Calculated properties

HSE run on interstitial C near the interface of SiO2 on 4H-SiC(1-100), 5.7 Å into the amorphous SiO2 from interface 1, bonded to 1 O + 1 Si at charge +2, bonded to 1 O + 2 Si at charge -2 (remark: one site in one model; one charge is only metastable; includes a wider rearrangement of the stack; this method missed its lab check; includes rebonding) finished: vertical level above valence band of 4H-SiC (charge -1 to 0) = 1.44 eV, relaxation energy after the vertical transition (charge -1 to 0) = 2.05 eV, mass-weighted displacement ΔQ between the charge states (0/-1) = 6.5 amu^½ Å